Computed values

transition-state theory on rev-vdW-DF2//r2SCAN+rVV10 (no better than guessing on published processes) predicts that the initial uptake of tetrakis(dimethylamido)hafnium after the inhibitor 1,3-diisopropylimidazol-2-ylidene (100 Pa; a layer with a one-molecule gap in each cell wherever it stays) on bare W(110) versus amorphous Si3N4 with 4.3 NH2 and 4.3 NH per nm² (precursor at 10 Pa) (remark: this method missed its lab check on sticking probabilities; first steps on ideal surfaces, not a film's selectivity; one patch of a glass that a learned potential made; the slab has a lower form; this approach missed its lab check on selectivity; uptake on W(110) may be too high) has a log10 of the W(110)/Si$_{3}$N$_{4}$ uptake rate ratio at 150 °C of 3.5, a log10 of the W(110)/Si$_{3}$N$_{4}$ uptake rate ratio at 250 °C of 4.9 and a log10 of the W(110)/Si$_{3}$N$_{4}$ uptake rate ratio at 350 °C of 5.8.